[PBEsol, quasi-harmonic to first order] Y2PSe in I41/amd: mean linear CTE (300–1000 K, PBEsol) = 10.3 ppm/K, PBEsol coefficient of linear thermal expansion (CLTE) at 300 K, averaged over the three axes = 9.7 ppm/K, PBEsol Grüneisen parameter γ at 300 K = 1.47